compound	symmetry	case	functional	result
FeNi2W	P4/mmm	-	WC	D(E) averaged from about 0.4 eV below to about 0.4 eV above E<sub>F</sub> 0.766 states/eV per atom
tetragonal Zr<sub>4</sub>Ta<sub>2</sub>BiSb	P4/mmm	1/1 SL	PBEsol	D(E) averaged from about 0.4 eV below to about 0.4 eV above E<sub>F</sub> 0.678 states/eV per atom
tetragonal W<sub>2</sub>Pt<sub>2</sub>AlCu	P4mm	1/1 SL	r2SCAN	D(E) averaged from about 0.4 eV below to about 0.4 eV above E<sub>F</sub> 0.543 states/eV per atom
YCu3As2	P-3m1	-	SCAN	D(E) averaged from about 0.4 eV below to about 0.4 eV above E<sub>F</sub> 0.094 states/eV per atom
tetragonal dizirconium silicide (Zr<sub>2</sub>Si)	P4/nmm	-	rSCAN	D(E) averaged from about 0.4 eV below to about 0.4 eV above E<sub>F</sub> 0.682 states/eV per atom
trigonal Hf<sub>2</sub>C	P-3m1	-	BLYP	D(E) averaged from about 0.4 eV below to about 0.4 eV above E<sub>F</sub> 0.779 states/eV per atom
monoclinic Zn<sub>2</sub>SiGeP<sub>4</sub>	Pc	2/2 SL	BEEF-vdW	D(E) averaged from about 0.4 eV below to about 0.4 eV above E<sub>F</sub> 0.135 states/eV per atom
rhombohedral VSiO<sub>2</sub>	R-3m	-	PBEsol	D(E) averaged from about 0.4 eV below to about 0.4 eV above E<sub>F</sub> 0.532 states/eV per atom
cubic KRuO<sub>3</sub>	Pm-3m	-	vdW-DF-C09	D(E) averaged from about 0.4 eV below to about 0.4 eV above E<sub>F</sub> 0.755 states/eV per atom
trigonal Ag<sub>4</sub>PtAu	P-3m1	1/1 SL	HSEsol	D(E) averaged from about 0.4 eV below to about 0.4 eV above E<sub>F</sub> 0.252 states/eV per atom
monoclinic HfNbSi<sub>2</sub>C<sub>4</sub>	Pm	1/1 SL	HSE06	D(E) averaged from about 0.4 eV below to about 0.4 eV above E<sub>F</sub> 0.205 states/eV per atom
orthorhombic La<sub>2</sub>Cu<sub>2</sub>Zn<sub>4</sub>SiGe	Pmm2	1/1 SL	r2SCAN	D(E) averaged from about 0.4 eV below to about 0.4 eV above E<sub>F</sub> 0.352 states/eV per atom
orthorhombic Cu<sub>2</sub>As<sub>2</sub>SeS	Pmc2<sub>1</sub>	1/1 SL	PBEsol	D(E) averaged from about 0.4 eV below to about 0.4 eV above E<sub>F</sub> 0.133 states/eV per atom
tetragonal CaUSi<sub>4</sub>	I-4m2	1/1 SL	PBEsol	D(E) averaged from about 0.4 eV below to about 0.4 eV above E<sub>F</sub> 1.166 states/eV per atom; spin polarization P close to the Fermi level 36.90 %; VRH shear modulus G 52.48 GPa; Young's modulus E in the Hill approximation 133.3 GPa; highest zone-center phonon frequency of the computed cell 462.9 cm^-1; maximum local spin moment 1.634 Bohr magnetons
Ca2La2Zn2Al	R3m	4 + 4 superlattice	PBEsol	D(E) averaged from about 0.4 eV below to about 0.4 eV above E<sub>F</sub> 0.878 states/eV per atom
tetragonal W<sub>2</sub>RuAg	P4/mmm	-	SCAN	D(E) averaged from about 0.4 eV below to about 0.4 eV above E<sub>F</sub> 0.551 states/eV per atom
tetragonal ScHfN<sub>2</sub>	P4/mmm	-	r2SCAN+rVV10	D(E) averaged from about 0.4 eV below to about 0.4 eV above E<sub>F</sub> 0.208 states/eV per atom
orthorhombic Sr<sub>2</sub>La<sub>2</sub>CoRh	Amm2	1/1 SL	optB86b-vdW	D(E) averaged from about 0.4 eV below to about 0.4 eV above E<sub>F</sub> 1.023 states/eV per atom
orthorhombic Y<sub>4</sub>PdPtAl<sub>2</sub>	Pmm2	1/1 SL	PBEsol	D(E) averaged from about 0.4 eV below to about 0.4 eV above E<sub>F</sub> 0.921 states/eV per atom
Sc3Cu2	P-3m1	-	HSE06	D(E) averaged from about 0.4 eV below to about 0.4 eV above E<sub>F</sub> 0.581 states/eV per atom
tetragonal MoWIrCo	P4/mmm	2/2 SL	LDA	D(E) averaged from about 0.4 eV below to about 0.4 eV above E<sub>F</sub> 0.693 states/eV per atom
tetragonal Ti<sub>2</sub>Cd	I4/mmm	-	HSE06	D(E) averaged from about 0.4 eV below to about 0.4 eV above E<sub>F</sub> 0.432 states/eV per atom
Rh3Ni	Pm-3m	-	TM	D(E) averaged from about 0.4 eV below to about 0.4 eV above E<sub>F</sub> 1.295 states/eV per atom; spin polarization P close to the Fermi level -12.04 %; maximum local spin moment 0.877 Bohr magnetons
orthorhombic ZrTaSiGe<sub>3</sub>	Pmm2	2/2 SL	HISS	D(E) averaged from about 0.4 eV below to about 0.4 eV above E<sub>F</sub> 0.349 states/eV per atom